Calculated properties

hexagonal ZrMoTe4 (P-6m2, #187), +3% biaxial strain in the (0001) plane
functional: rev-vdW-DF2
strain normal to the (0001) plane: -1.688 %

hexagonal PtMoTe4 (P-6m2, #187), +1% biaxial strain in the (0001) plane
functional: rev-vdW-DF2
strain normal to the (0001) plane: -1.105 %